With GGA-PBE, we obtain for a neutral Rb vacancy (next to 1 As, 3 P and 7 Rb) in Rb6PAs [P-6m2] (24-atom cell, from the pure elements) an E_form of 0.47 eV.

Calculations on P_{Ni}⁰ (11-fold site) in hexagonal Ni2P [P-62m, no. 189] (27-atom cell, Ni-rich) with LAK (remark: doubtful: it includes the strain energy of another functional's geometry) yield an E_form of 4.57 eV.

With GGA-PBEsol, we obtain for V_{Zr}⁰ (next to 2 C and 4 N) in cubic Zr4CN3 [Pm-3m, no. 221] (32-atom cell, from the pure elements) an E_form of 5.14 eV.

Calculations on a neutral Ta vacancy in TaWCN [Pmm2] (32-atom cell, from the pure elements) with SevenNet-l3i5 (machine-learned potential) yield an E_form of 2.45 eV.

With LDA, we obtain for a neutral Si vacancy (site 1 of 4) in Ti3IrSi4 [Pmc21] (32-atom cell, from the pure elements) (remark: doubtful: it includes the strain energy of another functional's geometry) an E_form of 1.83 eV.

Calculations on V_{S}⁰ (site 3 of 4) in monoclinic ordered Li2Ge0.5Si0.5S3 [Cm, no. 8] (36-atom cell, from the pure elements) with MS2 (remark: doubtful: it includes the strain energy of another functional's geometry) yield an E_form of 2.96 eV.

Calculations on a neutral Li interstitial in AgI [I-4m2] (under +3% of biaxial strain in the (001) plane, 32-atom cell, Ag-rich) with optB86b-vdW (remark: doubtful: it includes the strain energy of another functional's geometry) yield an E_form of -0.59 eV.

With r²SCAN, we obtain for Cl_{Br}⁰ in tetragonal ordered KBr0.5Cl0.5 [P4/mmm, no. 123] (32-atom cell, from the pure elements) (remark: doubtful: it includes the strain energy of another functional's geometry) an E_form of -0.36 eV.

Calculations on V_{Br}⁰ (next to 1 Ge) in monoclinic ordered CsGeBr1.5I1.5 [Cm, no. 8] (30-atom cell, from the pure elements) with r2SCAN+D3(BJ) (remark: doubtful: it includes the strain energy of another functional's geometry) yield an E_form of 3.32 eV.

With PBE+D3, we obtain for a neutral Sn interstitial in Sn3S5Se [P3m1] (36-atom cell, from the pure elements) (remark: doubtful: it includes the strain energy of another functional's geometry) an E_form of 0.56 eV.

With GGA-PBE, we obtain for V_{S}⁰ (site 5 of 8) in a sheet of BiIr2NbS8 (36-atom cell, from the pure elements) (remark: doubtful: it includes the strain energy of another functional's geometry) an E_form of 0.74 eV.

Calculations on a neutral I vacancy in gamma-CuI [F-43m] (32-atom cell, I-rich) with GGA-PBEsol yield an E_form of 2.67 eV.